| Formula | Space group | Method | Average volume per atom [Å³/atom] |
|---|---|---|---|
| WZr2S2Se4 | P3m1 | rev-vdW-DF2 | 23 |
| AlRu6 | R-3, No. 148 | PET-OMat-S (machine-learned potential) | 14 |